AgHgVO₄ (100) surface (Pnma, #62)
functional: DFT-r2SCAN
γ_surf: 0.56 J m⁻²

CaCu5Al7 (Imm2), (010) surface
functional: DFT-r2SCAN
γ_surf: 1.30 J m⁻²

In4Te3Se (P2/c), (121) surface
functional: r2SCAN+rVV10
γ_surf: 0.39 J m⁻²

Hg2CdTeSe2 (Cmc21), (010) surface
functional: r2SCAN+rVV10
γ_surf: 0.28 J m⁻²